Calculated properties

Crystal	Case	Theory	Remark	Core-level Zn 2p binding-energy shift (relative to its element's mean in the defect-free film) [eV]
amorphous InGaZnO4 with a low mass density of 5.24 g cm⁻³	Zn atom (with a share of the trapped electrons; neighbours O at 1.95 and 2.18 Å; H at 1.97 Å; nearest metal In at 2.61 Å; 1.47 Å from the defect) at an O vacancy holding one H (charge -1; as H on metal; the missing O was bonded to 1 In, 1 Ga and 1 Zn; nearest metals Zn at 1.5 Å, Ga at 1.9 Å, In at 2.2 Å, Zn at 2.7 Å and In at 3.1 Å)	LAK ΔSCF on r2SCAN geometries	not checked against measurements; a learned potential made the glass; metals trap two of the electrons, and in HSE06 such forms are almost never as stable as charge +1; without the cell's charged background, about 0.2 eV higher per unit of positive charge	0.62